We ran DFT-r2SCAN on orthorhombic TiLiO₂ in No. 74 and found that its elastic shear modulus is 119 GPa and its E is 292 GPa.

We ran the RPA on the bulk modulus (on r2SCAN's orbitals) on orthorhombic Cu₂PdLa in No. 63 and found that its B_RPA is 90 GPa.